DFT results

When Li on Ga's site next to Mg on Ga's site in wurtzite GaN (P63mc) (net spin 2 μB at charge +1 and 1 μB at charge 0) is calculated with DFT-HSE06 (remark: the same atoms are lower as another defect; such energies were too low in their lab check), the vertical PL energy, conduction band electron captured by the defect at q = +1 is 1.61 eV and the vertical photoionisation energy for hole release from charge state +1 is 1.60 eV. We ran DFT-r2SCAN on a N–vacancy defect pair (NO–VO) in monoclinic Ga2O3 (4-fold Ga-coordinated O site (mean distance 2.01 Å) and 3-fold Ga-coordinated O site (mean distance 1.87 Å), total magnetic moment 1 μB for q = 0 and 0 μB for q = -1, metastable configuration for q = 0) (remark: one charge is never the lowest (negative U); the host also self-traps holes; such energies were too low in their lab check) and found that its vertical luminescence energy for valence-band hole capture, initial defect charge -1 is 0.41 eV and its vertical photoionisation energy for hole release from charge state 0 is 2.69 eV. We ran DD-r²SCAN on W on Hf's site next to interstitial H in HfZrO4 (Pc) (net spin 1 μB at charge -2 and 0 μB at charge -3, in a metastable form at charge -2) (remark: the host also self-traps holes; such values missed their lab check) and found that its vertical luminescence energy for valence-band hole capture, initial defect charge -3 is 4.28 eV and its vertical photoionisation energy for hole release from charge state -2 is 6.23 eV. We ran DD-r²SCAN on Lu on Hf's site next to Lu on Hf's site in monoclinic HfO2 (P21/c) (net spin 1 μB at charge -1 and 0 μB at charge -2, in a metastable form at charge -1) (remark: one charge is never the lowest (negative U); the pair isn't bound at some charges; such values missed their lab check) and found that its vertical PL energy, conduction band electron captured by the defect at q = -1 is 4.03 eV. When substitutional P on the N site (PN) in wurtzite AlN (overall spin moment 1 μB when the defect charge is +1, 0 μB when it is 0) is calculated with DFT-r2SCAN (remark: such energies were too low in their lab check), the vertical PL energy, conduction band electron captured by the defect at q = +1 is 3.69 eV and the vertical photoionisation energy for hole release from charge state +1 is 1.22 eV. When F on C's site next to a vacancy of C in 4H-SiC (P63mc) (on the hexagonal site of C and the quasi-cubic site of C, net spin 0 μB at charge +1 and 1 μB at charge 0, in a metastable form at charge 0) is calculated with DD-r²SCAN (remark: it has rearranged away from the named sites; such values missed their lab check), the vertical PL energy, conduction band electron captured by the defect at q = +1 is 0.56 eV, the vertical photoionisation energy for electron release from charge state 0 is 1.55 eV, the vertical luminescence energy for valence-band hole capture, initial defect charge 0 is 1.95 eV and the vertical photoionisation energy for hole release from charge state +1 is 2.94 eV. We ran HISS on substitutional Re on the Ti site (ReTi) in rutile TiO2 (overall spin moment 2 μB when the defect charge is +1, 3 μB when it is 0, metastable arrangement when it is +1) (remark: depends on the cell's size; such values missed their lab check) and found that its vertical PL energy, conduction band electron captured by the defect at q = +1 is 0.52 eV and its vertical photoionisation energy for electron release from charge state 0 is 2.45 eV. When O on C's site in C (Fd-3m) (net spin 1 μB at charge -1 and 0 μB at charge -2) is calculated with HISS (remark: such values missed their lab check), the vertical PL energy, conduction band electron captured by the defect at q = -1 is 0.08 eV, the vertical photoionisation energy for electron release from charge state -2 is 0.53 eV, the vertical luminescence energy for valence-band hole capture, initial defect charge -2 is 5.49 eV and the vertical photoionisation energy for hole release from charge state -1 is 5.94 eV. We ran HISS on an O–vacancy defect pair (ON–VN) in beta-Si3N4 (N sites: CN = 3 to Si, d_avg = 1.73 Å, and CN = 3 to Si, d_avg = 1.74 Å, M = 1 μB (q = -1), 0 μB (q = -2)) (remark: such values missed their lab check) and found that its vertical PL energy, conduction band electron captured by the defect at q = -1 is 0.89 eV, its vertical photoionisation energy for electron release from charge state -2 is 2.81 eV, its vertical luminescence energy for valence-band hole capture, initial defect charge -2 is 3.81 eV and its vertical photoionisation energy for hole release from charge state -1 is 5.73 eV.